With DFT-r2SCAN, we obtain for interstitial C near the interface of SiO2 on the polar faces of 4H-SiC (6.1 Å into the 4H-SiC from interface 2, the C face, (000-1), of 4H-SiC against SiO2, bonded to 1 C + 2 Si at charge +2, bonded to 4 Si at charge -2) (remark: one site in one model; a lower state of another sort isn't counted; the defect moves or rebonds away from this site; the same calculation in HSE06 missed its lab check) a defect effective U parameter centered on charge state 0 of 1.14 eV and a defect effective U parameter centered on charge state -1 of 0.03 eV.
Calculations on O_i in amorphous InGaZnO4 with a low mass density of 5.24 g/cm³ (peroxo site (q = 0 geometry), O(1)–In 2.14/2.15 Å, O(2)–Zn 2.04 Å, O(2)–In 2.28 Å) with DFT-HSE06 (remark: a learned potential made the glass; not checked against measurements, and a related check on crystals missed; a single hole may be bound too weakly; one site in one model; includes a lasting rearrangement of the glass) yield an effective correlation energy U_eff of -0.96 eV.